DFT results

- monoclinic VPtTe4 (No. 12), uniaxial [001] strain of -0.75%: PBE+D3(BJ) total magnetic moment per atom 0.2 μB per atom